- Sb2Fe2Al2O9 (Pbam, no. 55): r²SCAN magnetic moment 0.00 μB per atom
- PtSnSe4 (P-3m1, no. 164), -0.75% biaxial strain in the (0001) plane: vdW-DF-cx N(E) within ~0.2 eV of EF 0.124 states/eV per atom, E(ε) − E(0) 0.844 meV/atom, mean in-plane stress (negative in compression) -0.939 GPa
- wurtzite beryllium sulphide (P6_3mc, no. 186): GGA-PBEsol static relative permittivity 7.2
- AlGaPSb (Pmm2, no. 25): PW91 (remark: without LO-TO splitting) highest phonon wavenumber at q = 0 (without LO–TO splitting) 383 1/cm
- LiSbSe2 (Cm, no. 8), +3% biaxial strain in the (001) plane: DFT-LDA distance from Sb to its farthest first-shell neighbor 3.104 angstrom, εzz (z normal to the (001) plane) -1.540 %
- kyawthuite (bismuth antimonate), +3.6% shear strain between [010] and [001]: MACE-MPA-0 (machine-learned potential) E(ε) − E(0) 5.135 meV/atom, τ_shear 3.264 GPa
- BiFeV (F-43m, no. 216): GGA-PBEsol calculated minimum direct energy gap 1.003 eV
- Ni3Co3Mn2 (P-4m2, no. 115): GGA-PBE N(E) within ~0.2 eV of EF 1.392 states/eV per atom, maximum site-projected spin moment 2.901 μB
- Ag3LiCl2Br2 (P4mm, no. 99): GGA-PBE (remark: without LO-TO splitting) highest phonon wavenumber at q = 0 (without LO–TO splitting) 264 1/cm
- Ag2PtCeMg4 (R-3m, no. 166), -1% uniaxial strain along [11-20]: GGA-PBEsol spin polarization around the Fermi energy 63.14 %, maximum site-projected spin moment 0.785 μB, E(ε) − E(0) 0.406 meV/atom, axial stress under uniaxial loading (tensile positive) -0.558 GPa
- BeTeO4 (I-4, no. 82), +5.4% shear strain between [100] and [001]: GGA-PBEsol static relative permittivity 5.6
- SiGe7 (Pmm2), +1% biaxial strain in the (001) plane, other dimensions held: GGA-PBE avg. NN distance rNN 2.477 angstrom, minimum first-shell distance around Si 2.419 angstrom, distance from Si to its farthest first-shell neighbor 2.475 angstrom
- TaTi2ReS8 (P2/m): r2SCAN+D3(BJ) E_f -1.18 eV per atom
- Fe2PtNi9 (P4/mmm): MACE-MPA-0 (machine-learned potential) compression modulus 212 GPa
- Ni2PdRuSi4 (Pm, no. 6), +1.5% uniaxial strain along [010]: GGA-PBEsol unit-cell edge length a 5.488 angstrom, cell length b 3.119 angstrom, c-axis lattice parameter 6.057 angstrom, density 7.002 g/cc, avg. NN distance rNN 2.333 angstrom, minimum first-shell distance around Ni 2.322 angstrom
- GeSi3 (P3m1, no. 156), +2.4% biaxial strain in the (0001) plane: PBE0@PBE calculated minimum direct energy gap 1.347 eV